DFT results

With LDA, we obtain for the UPt(001) surface (Cmcm) (4.0 Å film) a net magnetization of 0.98 Bohr magnetons per atom. Calculations on the (11-20) surface of LiUO3 (R3c) (5.4 Å film) with r2SCAN yield a net magnetization of 0.20 Bohr magnetons per atom. Calculations on the (110) surface of Fe2Ir3Zn (P4/mmm) (5.7 Å film) with r2SCAN yield a net magnetization of 1.36 Bohr magnetons per atom. Calculations on the LiAg$_3$Ru$_2$O$_6$(010) surface (C2/m) (4.4 Å film) with PBEsol+SOC yield a net magnetization of 0.14 Bohr magnetons per atom. With LDA, we obtain for the MoFe$_2$Al(110) surface (Fm$\bar{3}$m) (10.2 Å film) (remark: not the ground state) a net magnetization of 0.00 Bohr magnetons per atom. With LDA, we obtain for the CrGa$_2$Sb$_2$(010) surface (Ibam) (17.5 Å film) a net magnetization of 0.38 Bohr magnetons per atom. Calculations on a (110) film of ThSb (about 11 Å thick, with Gd for the outermost Th) with PBEsol yield a net magnetization of 1.77 Bohr magnetons per atom. With HSE06, we obtain for MnAuO$_3$ (P2$_1$/m) (remark: not the ground state) a net magnetization of 0.80 Bohr magnetons per atom.